Within CCSD(T)//ωB97X-D3(BJ), the gas-phase ion-pair formation e⁻ + Hf(vinyl)Cl3 → HfCl3⁺ + C2H3⁻ + e⁻ (remark: not checked against measurements) is found to have a thermodynamic energy threshold E_thr at 0 K of 10.85 eV. Within ωB97M-V//ωB97X-D3(BJ), dissociative electron attachment to gas-phase ZrCl3(OSiH3) producing ZrCl3⁻ and SiH3O (remark: not checked against measurements; a ground state's spin is unsure) is found to have a thermodynamic energy threshold E_thr at 0 K of 4.23 eV. Within CCSD(T)//ωB97X-D3(BJ), the ionizing collision of an electron with a free H2CN molecule producing HCN + H⁺ + 2e (parent molecule: methaniminyl radical) (remark: not checked against measurements) is found to have a thermodynamic energy threshold E_thr at 0 K of 14.67 eV. electron-impact ion-pair formation of W⁺ and I⁻ from gas-phase WI was studied in PBE0-D3(BJ)//ωB97X-D3(BJ) (remark: not checked against measurements; includes a large, rough spin-orbit shift), where its thermodynamic energy threshold E_thr at 0 K equals 7.75 eV.